Mg2Sc3GaO8 [Cm], neutral scandium vacancy (site 3 of 3), 28 atoms per supercell
functional: HISS
theoretical largest spacing between adjacent energy levels near the Fermi level: 2.313 eV
theoretical gap between the highest occupied and lowest unoccupied levels: 0.448 eV
total spin moment m_s of the cell: 3 Bohr magnetons
maximum atom-resolved spin moment: 0.710 Bohr magnetons

Sn5SSe4 [I4/mmm], (001) surface, 14.8 Å film
functional: DFT-HSE06
CBM depth below vacuum: 3.76 eV

Ta4HfV3C6 [P1]
functional: DFT-r2SCAN
average distance from Hf to its 4 nearest neighbors: 2.206 Å

IrPtNi2Al4 [Cm], nickel-site palladium (next to 8 Al, 4 Ir, 1 Ni and 1 Pt), 1 of 8 replaced
functional: DFT-HSE06
electronic DOS in a window of about ±0.4 eV centered on the Fermi energy: 0.302 states/eV per atom